Simulation summary

h-BN (P63/mmc), Mg on B's site next to Si on B's site, at the measured lattice, charge +1, spin 1/2, about C1 symmetry, nucleus: B with 3 N at 1.44 to 1.45 Å, 1.44 Å from the atom with the most spin by DFT-HSE06 (remark: in a test radical the isotropic part was over 25% off the all-electron value) -> principal ¹¹B hyperfine value (smallest in size) -5.72 MHz, principal ¹¹B hyperfine value (middle in size) -19.4 MHz, principal ¹¹B hyperfine value (largest in size) -22.5 MHz, core-polarization part of the isotropic ¹¹B hyperfine coupling 0.57 MHz